1. Nd$_{5}$CdTe$_{4}$ [I4/m, #87]: r2SCAN+rVV10 incompressibility 61 GPa
2. Cs$_{2}$SnSeS$_{2}$ [C2/m, #12]: r2SCAN+rVV10 incompressibility 17 GPa
3. CoRh2Zn [P4/mmm]: DFT (r2SCAN) incompressibility 206 GPa
4. LiCd2AlS4 [P21]: r2SCAN+rVV10 incompressibility 52 GPa
5. CeBiHf6Si8O32 [I-42m]: DFT (r2SCAN) incompressibility 217 GPa
6. Pd5Se4 [P21/c]: DFT (r2SCAN) incompressibility 110 GPa
7. Tl$_{3}$VO$_{4}$ (thallium(I) orthovanadate) [P6$_{3}$, #173]: DFT (r2SCAN) incompressibility 8 GPa
8. orthorhombic magnesium molybdenum boride (MgMoB4) [No. 71]: DFT (r2SCAN) incompressibility 237 GPa
9. Ga$_{15}$RhON$_{15}$ [Cm, #8]: DFT (r2SCAN) incompressibility 190 GPa
10. Ba$_{3}$Mo$_{2}$O$_{7}$ [I4/mmm, #139]: DFT (r2SCAN) incompressibility 133 GPa
11. TaCr$_{2}$ [Fd-3m, #227]: DFT (PBEsol) incompressibility 262 GPa
12. Ti$_{2}$BN [R-3m, #166]: DFT (r2SCAN) incompressibility 230 GPa
13. orthorhombic lanthanum gold nitride (La3AuN) [No. 62]: DFT (r2SCAN) incompressibility 75 GPa
14. BaPd$_{5}$Si [P4/mmm, #123]: DFT (r2SCAN) incompressibility 107 GPa
15. Sc$_{2}$CoAs [Pmmn, #59]: DFT (r2SCAN) incompressibility 84 GPa
16. GeTaSe$_{2}$ [P-6m2, #187]: r2SCAN+rVV10 incompressibility 73 GPa